Calculated properties

[SevenNet-0+D3(BJ) (machine-learned potential)] ordered WS1.25Te0.75 (space group Pm, No. 6), pressure: 4 GPa: average volume per atom = 18.7 Å³ per atom
[PET-OMat-S (machine-learned potential)] CdSn3Te4 (space group Pm-3m): average volume per atom = 31.8 Å³ per atom